Simulation summary

scalar-relativistic MP2 run on isolated neutral Ne–Ga diatomic system, lowest-energy state found, classical scattering from the repulsive branch, as a function of c.m. collision energy (remark: not checked against measurements) finished: MTCS at 100 eV = 2.70 Å²
scalar-relativistic MP2 run on isolated neutral N–Te diatomic system, lowest-energy state found, classical scattering from the repulsive branch, as a function of c.m. collision energy (remark: not checked against measurements) finished: MTCS at 100 eV = 3.10 Å², MTCS at 300 eV = 1.79 Å², MTCS at 1000 eV = 0.859 Å², MTCS at 3000 eV = 0.380 Å²
scalar-relativistic PBE0 run on isolated neutral Ca–I diatomic system, lowest-energy state found, classical scattering from the repulsive branch, as a function of c.m. collision energy (remark: not checked against measurements) finished: MTCS at 100 eV = 5.10 Å², MTCS at 300 eV = 2.98 Å², MTCS at 1000 eV = 1.47 Å², MTCS at 3000 eV = 0.728 Å²
scalar-relativistic Hartree-Fock run on isolated neutral Sr–Hg diatomic system, lowest-energy state found, classical scattering from the repulsive branch, as a function of c.m. collision energy (remark: not checked against measurements) finished: MTCS at 100 eV = 5.50 Å², MTCS at 300 eV = 3.48 Å², MTCS at 1000 eV = 2.00 Å², MTCS at 3000 eV = 1.09 Å²
scalar-relativistic r2SCAN run on an isolated pair of neutral In and Hf atoms, lowest electronic state found, classical scattering by the repulsive part of the potential, by centre-of-mass energy (remark: not checked against measurements) finished: MTCS at 100 eV = 5.43 Å², MTCS at 300 eV = 3.47 Å², MTCS at 1000 eV = 2.00 Å², MTCS at 3000 eV = 1.13 Å²
scalar-relativistic LDA run on an isolated pair of neutral N and Kr atoms, lowest electronic state found, classical scattering by the repulsive part of the potential, by centre-of-mass energy (remark: not checked against measurements) finished: MTCS at 100 eV = 2.56 Å², MTCS at 300 eV = 1.50 Å², MTCS at 1000 eV = 0.685 Å², MTCS at 3000 eV = 0.299 Å²
scalar-relativistic Hartree-Fock run on isolated neutral B–Cs diatomic system, lowest-energy state found, classical scattering from the repulsive branch, as a function of c.m. collision energy (remark: not checked against measurements; the basis may hold a barely bound electron too tightly) finished: MTCS at 1000 eV = 0.747 Å², MTCS at 3000 eV = 0.310 Å²
scalar-relativistic ωB97M-V run on isolated neutral S–Tl diatomic system, lowest-energy state found, classical scattering from the repulsive branch, as a function of c.m. collision energy (remark: not checked against measurements) finished: MTCS at 100 eV = 4.34 Å², MTCS at 300 eV = 2.70 Å², MTCS at 1000 eV = 1.46 Å², MTCS at 3000 eV = 0.743 Å²
scalar-relativistic PBE0 run on isolated neutral Na–Zr diatomic system, lowest-energy state found, classical scattering from the repulsive branch, as a function of c.m. collision energy (remark: not checked against measurements) finished: MTCS at 100 eV = 3.45 Å², MTCS at 300 eV = 1.90 Å², MTCS at 1000 eV = 0.945 Å², MTCS at 3000 eV = 0.435 Å²
scalar-relativistic CCSD(T) run on isolated neutral Li–Ga diatomic system, lowest-energy state found, classical scattering from the repulsive branch, as a function of c.m. collision energy (remark: not checked against measurements) finished: MTCS at 100 eV = 1.63 Å², MTCS at 300 eV = 0.823 Å², MTCS at 1000 eV = 0.324 Å², MTCS at 3000 eV = 0.124 Å²
scalar-relativistic LDA run on an isolated pair of neutral He and Mo atoms, lowest electronic state found, classical scattering by the repulsive part of the potential, by centre-of-mass energy (remark: not checked against measurements) finished: MTCS at 100 eV = 1.59 Å², MTCS at 300 eV = 0.807 Å², MTCS at 1000 eV = 0.324 Å², MTCS at 3000 eV = 0.112 Å²
scalar-relativistic r2SCAN run on isolated neutral Tc–I diatomic system, lowest-energy state found, classical scattering from the repulsive branch, as a function of c.m. collision energy (remark: not checked against measurements) finished: MTCS at 100 eV = 5.55 Å², MTCS at 300 eV = 3.54 Å², MTCS at 1000 eV = 1.95 Å², MTCS at 3000 eV = 1.06 Å²
scalar-relativistic PBE0 run on an isolated pair of neutral Sc and Sb atoms, lowest electronic state found, classical scattering by the repulsive part of the potential, by centre-of-mass energy (remark: not checked against measurements) finished: MTCS at 100 eV = 4.75 Å², MTCS at 300 eV = 2.83 Å², MTCS at 1000 eV = 1.44 Å², MTCS at 3000 eV = 0.729 Å²
scalar-relativistic LDA run on an isolated pair of neutral Ge and Os atoms, lowest electronic state found, classical scattering by the repulsive part of the potential, by centre-of-mass energy (remark: not checked against measurements) finished: MTCS at 100 eV = 4.52 Å², MTCS at 300 eV = 2.94 Å², MTCS at 1000 eV = 1.68 Å², MTCS at 3000 eV = 0.950 Å²
scalar-relativistic r2SCAN run on isolated neutral Br–Sr diatomic system, lowest-energy state found, classical scattering from the repulsive branch, as a function of c.m. collision energy (remark: not checked against measurements) finished: MTCS at 100 eV = 4.99 Å², MTCS at 300 eV = 2.94 Å², MTCS at 1000 eV = 1.51 Å², MTCS at 3000 eV = 0.799 Å²
scalar-relativistic LDA run on isolated neutral Ar–Os diatomic system, lowest-energy state found, classical scattering from the repulsive branch, as a function of c.m. collision energy (remark: not checked against measurements) finished: MTCS at 100 eV = 4.11 Å², MTCS at 300 eV = 2.60 Å², MTCS at 1000 eV = 1.43 Å², MTCS at 3000 eV = 0.739 Å²
scalar-relativistic MP2 run on isolated neutral Na–S diatomic system, lowest-energy state found, classical scattering from the repulsive branch, as a function of c.m. collision energy (remark: not checked against measurements) finished: MTCS at 100 eV = 2.45 Å², MTCS at 300 eV = 1.36 Å², MTCS at 1000 eV = 0.622 Å², MTCS at 3000 eV = 0.245 Å²
scalar-relativistic CCSD(T) run on isolated neutral Kr–Ba diatomic system, lowest-energy state found, classical scattering from the repulsive branch, as a function of c.m. collision energy (remark: not checked against measurements) finished: MTCS at 100 eV = 6.13 Å², MTCS at 300 eV = 3.61 Å², MTCS at 1000 eV = 1.88 Å², MTCS at 3000 eV = 0.985 Å²
scalar-relativistic ωB97M-V run on an isolated pair of neutral Cu and Re atoms, lowest electronic state found, classical scattering by the repulsive part of the potential, by centre-of-mass energy (remark: not checked against measurements) finished: MTCS at 100 eV = 4.22 Å², MTCS at 300 eV = 2.73 Å², MTCS at 1000 eV = 1.59 Å², MTCS at 3000 eV = 0.901 Å²
scalar-relativistic PBE0 run on isolated neutral Na–Ir diatomic system, lowest-energy state found, classical scattering from the repulsive branch, as a function of c.m. collision energy (remark: not checked against measurements) finished: MTCS at 100 eV = 3.59 Å², MTCS at 300 eV = 2.19 Å², MTCS at 1000 eV = 1.13 Å², MTCS at 3000 eV = 0.567 Å²
scalar-relativistic r2SCAN run on isolated neutral Cr–Se diatomic system, lowest-energy state found, classical scattering from the repulsive branch, as a function of c.m. collision energy (remark: not checked against measurements) finished: MTCS at 100 eV = 3.82 Å², MTCS at 300 eV = 2.35 Å², MTCS at 1000 eV = 1.21 Å², MTCS at 3000 eV = 0.601 Å²
scalar-relativistic PBE0 run on isolated neutral B–Se diatomic system, lowest-energy state found, classical scattering from the repulsive branch, as a function of c.m. collision energy (remark: not checked against measurements) finished: MTCS at 100 eV = 2.23 Å², MTCS at 300 eV = 1.19 Å², MTCS at 1000 eV = 0.533 Å², MTCS at 3000 eV = 0.213 Å²
scalar-relativistic MP2 run on isolated neutral Fe–Sn diatomic system, lowest-energy state found, classical scattering from the repulsive branch, as a function of c.m. collision energy (remark: not checked against measurements; less sure, as one determinant describes the pair poorly; far from CCSD(T), as second order isn't enough) finished: MTCS at 100 eV = 4.39 Å², MTCS at 300 eV = 2.76 Å²
scalar-relativistic PBE0 run on isolated neutral Ca–Au diatomic system, lowest-energy state found, classical scattering from the repulsive branch, as a function of c.m. collision energy (remark: not checked against measurements) finished: MTCS at 100 eV = 4.40 Å², MTCS at 300 eV = 2.77 Å², MTCS at 1000 eV = 1.54 Å², MTCS at 3000 eV = 0.812 Å²
scalar-relativistic LDA run on isolated neutral Cr–Au diatomic system, lowest-energy state found, classical scattering from the repulsive branch, as a function of c.m. collision energy (remark: not checked against measurements) finished: MTCS at 100 eV = 4.32 Å², MTCS at 300 eV = 2.76 Å², MTCS at 1000 eV = 1.58 Å², MTCS at 3000 eV = 0.867 Å²
scalar-relativistic r2SCAN run on isolated neutral He–Ne diatomic system, lowest-energy state found, classical scattering from the repulsive branch, as a function of c.m. collision energy (remark: this method missed its lab check on noble gases' repulsion below 80 eV) finished: MTCS at 100 eV = 0.804 Å², MTCS at 300 eV = 0.312 Å², MTCS at 1000 eV = 0.101 Å², MTCS at 3000 eV = 0.0279 Å²
scalar-relativistic Hartree-Fock run on isolated neutral Ar–Ar atom pair, lowest-energy state found, classical scattering from the repulsive branch, as a function of c.m. collision energy (remark: the same calculation in r2SCAN missed its lab check on noble gases' repulsion below 80 eV) finished: MTCS at 100 eV = 3.84 Å², MTCS at 300 eV = 2.09 Å², MTCS at 1000 eV = 0.900 Å², MTCS at 3000 eV = 0.385 Å²
scalar-relativistic r2SCAN run on isolated neutral Si–Sn diatomic system, lowest-energy state found, classical scattering from the repulsive branch, as a function of c.m. collision energy (remark: not checked against measurements) finished: MTCS at 100 eV = 3.86 Å², MTCS at 300 eV = 2.35 Å², MTCS at 1000 eV = 1.23 Å²
scalar-relativistic MP2 run on an isolated pair of neutral Ca and Se atoms, lowest electronic state found, classical scattering by the repulsive part of the potential, by centre-of-mass energy (remark: not checked against measurements; less sure, as one determinant describes the pair poorly) finished: MTCS at 100 eV = 4.06 Å², MTCS at 300 eV = 2.38 Å², MTCS at 1000 eV = 1.15 Å²
scalar-relativistic LDA run on isolated neutral He–Zr diatomic system, lowest-energy state found, classical scattering from the repulsive branch, as a function of c.m. collision energy (remark: not checked against measurements) finished: MTCS at 100 eV = 1.63 Å², MTCS at 300 eV = 0.811 Å², MTCS at 1000 eV = 0.313 Å², MTCS at 3000 eV = 0.108 Å²
scalar-relativistic r2SCAN run on an isolated pair of neutral F and Sc atoms, lowest electronic state found, classical scattering by the repulsive part of the potential, by centre-of-mass energy (remark: not checked against measurements) finished: MTCS at 100 eV = 2.18 Å², MTCS at 300 eV = 1.27 Å², MTCS at 1000 eV = 0.612 Å², MTCS at 3000 eV = 0.249 Å²
scalar-relativistic Hartree-Fock run on isolated neutral Kr–Lu diatomic system, lowest-energy state found, classical scattering from the repulsive branch, as a function of c.m. collision energy (remark: not checked against measurements) finished: MTCS at 100 eV = 5.27 Å², MTCS at 300 eV = 3.21 Å², MTCS at 1000 eV = 1.76 Å², MTCS at 3000 eV = 0.977 Å²